{"formula": "Cl_Si substitutional defect at the (112) symmetric [1-10]-tilt grain boundary in C11b MoSi2", "case": "solute coverage of one atom per 0.82 nm²", "xc": "RPBE", "remark": "not checked against measurements", "energy of the solute at its most stable segregation site minus that on a substitutional site in bulk MoSi2 [eV]": -1.04}